We ran mTASK on neutral v_Zn (next to 4 S) in Cd3Zn3S4Se2 in P-4m2, No. 115 (calculated in a cell of 24 atoms) (remark: doubtful: the moment doesn't fit the electron count, so bands are partly filled on this k-mesh) and found that its total magnetic moment per cell is 1.833 μ_B and its maximum local spin moment is 0.251 μ_B.

When Pt substituting for Pd (11-fold site) in Pd7SnGe2 in Fmmm (1 in 21) is calculated with r²SCAN, the lattice parameter along the a axis is 5.698 Å, the b is 5.701 Å, the c is 19.97 Å, the average bond length at the dopant site (2 nearest neighbors) is 2.483 Å and the volumetric strain based on volume per atom is 0.082 %.

We ran PET-OMat-S (machine-learned potential) on a neutral Co-on-Mo antisite in TaMoCo5Al in Amm2 (32-atom cell, from the pure elements) and found that its E_form is 0.6 eV.

When a neutral P vacancy (next to 6 Ru and 3 Zr) in ZrRuP in P31m (27-atom cell) is calculated with rev-vdW-DF2, the near-Fermi-level density of states (DOS, window half-width ≈ 0.4 eV) is 0.481 states/eV per atom.

When BaCoSeSO8 in Cm, No. 8 is calculated with PET-OMat-S (machine-learned potential), the bulk modulus K is 46 GPa.

We ran r²SCAN on the (010) ZrGa2 surface in Cmmm, No. 65 (d_slab = 6.4 Å) and found that its mean nearest-neighbour distance is 2.810 Å, its film thickness (nucleus to nucleus) is 4.402 Å and its shortest interatomic distance is 2.760 Å.

When the (10-10) Mg4NiAu2 surface in R-3m, No. 166 (d_slab = 5.2 Å) is calculated with HSEsol, the near-Fermi-level density of states (DOS, window half-width ≈ 0.2 eV) is 0.361 states/eV per atom.

When O_S (site 2 of 2) in ordered Mg0.5Zn0.5S in Pna2_1, No. 33 (1-in-16 replacement) is calculated with SevenNet-0 (machine-learned potential), the substitutional energy is -1.1 eV.